Computed values

MgO₂Zn (P3m1) (external pressure of 10 GPa) was studied in PBEsol, where its lattice parameter along the a axis equals 3.209 Å, its length of lattice vector c equals 14.89 Å, its density ρ equals 4.565 g/cm^3, its mean distance to the closest neighbouring atom equals 1.928 Å and its Mg-site bond length averaged over the 4 nearest neighbours equals 1.928 Å.
Within AM05, HfO2 (Pca21) is found to have an electron effective mass m* of 1.82 mₑ.
Hf₅Si₈Ta₃ (Pmm2) was studied in PET-OMat-S (machine-learned potential), where its E_form equals -0.36 eV atom⁻¹.
Within CHGNet 0.3.0 (machine-learned potential), a sheet of Hf2ZrS2Se4 (+2.25% uniaxial strain in its plane, at right angles to a shortest lattice vector, other dimensions held) (remark: without LO-TO splitting) is found to have a highest phonon wavenumber at q = 0 (without LO–TO splitting) of 249 cm^-1.